Calculated properties

r2SCAN + spin-orbit coupling run on CaH4P2O8 in P-1, electrons finished: S (600 K, doping 1e+18 cm⁻³) = -498 μV K⁻¹, S (600 K, doping 1e+19 cm⁻³) = -302 μV K⁻¹, S (600 K, doping 1e+20 cm⁻³) = -127 μV K⁻¹
HSE06 + spin-orbit coupling run on olivine-type Ca2SnS4, mobile electrons finished: S (600 K, doping 1e+18 cm⁻³) = -651 μV K⁻¹, S (600 K, doping 1e+19 cm⁻³) = -453 μV K⁻¹, S (600 K, doping 1e+20 cm⁻³) = -257 μV K⁻¹, S (600 K, doping 1e+21 cm⁻³) = -77 μV K⁻¹
HSE06 + spin-orbit coupling run on Al2SbP in P-4m2, hole-type charge carriers finished: S (600 K, doping 1e+18 cm⁻³) = 511 μV K⁻¹, S (600 K, doping 1e+19 cm⁻³) = 324 μV K⁻¹, S (600 K, doping 1e+20 cm⁻³) = 183 μV K⁻¹, S (600 K, doping 1e+21 cm⁻³) = 99 μV K⁻¹
r2SCAN + spin-orbit coupling run on α-Na2MgPb, mobile electrons (remark: The undoped crystal's own electrons and holes change the coefficient by 10 μV/K or more up to 10²⁰ per cm³ at 300 K, up to 10²⁰ at 600 K and up to 10²⁰ at 900 K, and the second set's often at heavier doping and lower temperature too. Those values, of which some even have their sign reversed, hang on the overlap, and on giving electrons and holes the same relaxation time. r2SCAN can close a real gap. HSE06 gives these bands no gap) finished: S (600 K, doping 1e+18 cm⁻³) = -6 μV K⁻¹, S (600 K, doping 1e+19 cm⁻³) = -8 μV K⁻¹, S (600 K, doping 1e+20 cm⁻³) = -29 μV K⁻¹, S (600 K, doping 1e+21 cm⁻³) = -67 μV K⁻¹
HSE06 + spin-orbit coupling run on tetradymite (Bi2Te2S) in R-3m, electrons finished: S (600 K, doping 1e+18 cm⁻³) = -135 μV K⁻¹, S (600 K, doping 1e+19 cm⁻³) = -173 μV K⁻¹, S (600 K, doping 1e+20 cm⁻³) = -72 μV K⁻¹
r2SCAN + spin-orbit coupling run on BaTe3O8 in C2/c, electrons finished: S (600 K, doping 1e+18 cm⁻³) = -666 μV K⁻¹, S (600 K, doping 1e+19 cm⁻³) = -469 μV K⁻¹, S (600 K, doping 1e+20 cm⁻³) = -276 μV K⁻¹, S (600 K, doping 1e+21 cm⁻³) = -100 μV K⁻¹
HSE06 + spin-orbit coupling run on monazite-type BiPO4 in P21/c, mobile electrons finished: S (600 K, doping 1e+18 cm⁻³) = -686 μV K⁻¹, S (600 K, doping 1e+19 cm⁻³) = -488 μV K⁻¹, S (600 K, doping 1e+20 cm⁻³) = -293 μV K⁻¹, S (600 K, doping 1e+21 cm⁻³) = -119 μV K⁻¹
HSE06 + spin-orbit coupling run on Ca2MgBi2 in Cmc21, mobile electrons finished: S (600 K, doping 1e+18 cm⁻³) = -87 μV K⁻¹, S (600 K, doping 1e+19 cm⁻³) = -251 μV K⁻¹, S (600 K, doping 1e+20 cm⁻³) = -105 μV K⁻¹
r2SCAN + spin-orbit coupling run on SrCa2SbN in P4/mmm, mobile electrons (remark: The undoped crystal's own electrons and holes change the coefficient by 10 μV/K or more up to 10¹⁸ per cm³ at 600 K and up to 10¹⁹ at 900 K, and the second set's often at heavier doping and lower temperature too. Those values hang on the gap, and on giving electrons and holes the same relaxation time. r2SCAN usually makes a gap too narrow. HSE06 gives these bands a gap of 0.87 eV) finished: S (600 K, doping 1e+18 cm⁻³) = -477 μV K⁻¹, S (600 K, doping 1e+19 cm⁻³) = -302 μV K⁻¹, S (600 K, doping 1e+20 cm⁻³) = -132 μV K⁻¹
HSE06 + spin-orbit coupling run on BaY2Si3O10 in P21/m, hole-type charge carriers (remark: The holes are so heavy that they may hop rather than move in bands, which the calculation assumes) finished: S (600 K, doping 1e+18 cm⁻³) = 783 μV K⁻¹, S (600 K, doping 1e+19 cm⁻³) = 585 μV K⁻¹, S (600 K, doping 1e+20 cm⁻³) = 386 μV K⁻¹, S (600 K, doping 1e+21 cm⁻³) = 189 μV K⁻¹
r2SCAN + spin-orbit coupling run on Ge2SiS6 in Ibam, hole-type charge carriers finished: S (600 K, doping 1e+18 cm⁻³) = 668 μV K⁻¹, S (600 K, doping 1e+19 cm⁻³) = 470 μV K⁻¹, S (600 K, doping 1e+20 cm⁻³) = 274 μV K⁻¹, S (600 K, doping 1e+21 cm⁻³) = 101 μV K⁻¹
HSE06 + spin-orbit coupling run on TaFeP in Pnma, electrons finished: S (600 K, doping 1e+18 cm⁻³) = -7 μV K⁻¹, S (600 K, doping 1e+19 cm⁻³) = -7 μV K⁻¹, S (600 K, doping 1e+20 cm⁻³) = -7 μV K⁻¹, S (600 K, doping 1e+21 cm⁻³) = -8 μV K⁻¹
r2SCAN + spin-orbit coupling run on YBiO3 in Pnma, hole-type charge carriers finished: S (600 K, doping 1e+18 cm⁻³) = 650 μV K⁻¹, S (600 K, doping 1e+19 cm⁻³) = 452 μV K⁻¹, S (600 K, doping 1e+20 cm⁻³) = 260 μV K⁻¹, S (600 K, doping 1e+21 cm⁻³) = 107 μV K⁻¹
r2SCAN + spin-orbit coupling run on LaY2N3 in C2/m, holes (remark: The undoped crystal's own electrons and holes change the coefficient by 10 μV/K or more up to 10¹⁸ per cm³ at 600 K and up to 10¹⁹ at 900 K, and the second set's often at heavier doping and lower temperature too. Those values, of which some even have their sign reversed, hang on the gap, and on giving electrons and holes the same relaxation time. r2SCAN usually makes a gap too narrow. HSE06 gives these bands a gap of 1.04 eV) finished: S (600 K, doping 1e+18 cm⁻³) = 461 μV K⁻¹, S (600 K, doping 1e+19 cm⁻³) = 526 μV K⁻¹, S (600 K, doping 1e+20 cm⁻³) = 335 μV K⁻¹, S (600 K, doping 1e+21 cm⁻³) = 162 μV K⁻¹
r2SCAN + spin-orbit coupling run on fcc LaH3, mobile electrons (remark: The undoped crystal's own electrons and holes change the coefficient by 10 μV/K or more up to 10¹⁹ per cm³ at 300 K, up to 10²⁰ at 600 K and up to 10²⁰ at 900 K, and the second set's often at heavier doping and lower temperature too. Those values, of which some even have their sign reversed, hang on the gap, and on giving electrons and holes the same relaxation time. r2SCAN usually makes a gap too narrow. HSE06 gives these bands a gap of 0.21 eV) finished: S (600 K, doping 1e+18 cm⁻³) = 12 μV K⁻¹, S (600 K, doping 1e+19 cm⁻³) = -54 μV K⁻¹, S (600 K, doping 1e+20 cm⁻³) = -272 μV K⁻¹, S (600 K, doping 1e+21 cm⁻³) = -167 μV K⁻¹
HSE06 + spin-orbit coupling run on hexagonal perovskite Ba5Nb4O15, mobile electrons finished: S (600 K, doping 1e+18 cm⁻³) = -706 μV K⁻¹, S (600 K, doping 1e+19 cm⁻³) = -508 μV K⁻¹, S (600 K, doping 1e+20 cm⁻³) = -319 μV K⁻¹, S (600 K, doping 1e+21 cm⁻³) = -160 μV K⁻¹